DFT results

## (100) IrGa3 surface (space group P4_2/mnm), thickness t = 13.0 Å
r²SCAN results
remark: doubtful: it includes the strain energy of another functional's geometry
surface energy σ: 1.53 J/m2

## Ru3Ni (space group Cmc21), (110) surface, 13.5 Å film
LDA results
remark: doubtful: it includes the strain energy of another functional's geometry
surface energy σ: 3.79 J/m2

## HfZrO4 (space group Pmmn), (100) surface, 7.1 Å film
MACE-MPA-0 (machine-learned potential) results
surface energy σ: 0.87 J/m2

## (11-20) Cd5SSe2Te2 surface (space group R3m), thickness t = 8.9 Å
PET-MAD-S 1.6 (machine-learned potential) results
surface energy σ: 0.29 J/m2

## osbornite (titanium nitride), (110) face, thickness t = 13.4 Å
GGA-PBE results
remark: doubtful: it includes the strain energy of another functional's geometry
surface energy σ: 2.69 J/m2

## (110) CoAgCu surface (space group I4mm), thickness t = 5.5 Å
PW91 results
remark: doubtful: it includes the strain energy of another functional's geometry
surface energy σ: 1.46 J/m2

## (100) ordered Hf0.5Zr0.5C surface (space group P4/nmm), thickness t = 9.8 Å
GGA-PBE results
remark: doubtful: it includes the strain energy of another functional's geometry
surface energy σ: 3.45 J/m2

## (110) ordered Hf0.5Ti0.5O2 surface (space group I4_1md), thickness t = 4.7 Å
PBEsol+U results
remark: doubtful: it includes the strain energy of another functional's geometry
surface energy σ: 1.05 J/m2